Computed values

the Cl-decorated Σ7(321)/[-111] STGB in bcc-Mo (with 1.08 solute atoms per square nanometre) was studied in r²SCAN (remark: this method missed its lab check), where its segregation energy at the most favorable segregation site, referenced to the lowest-energy bulk Mo site (negative means segregation is favorable) equals -2.21 eV.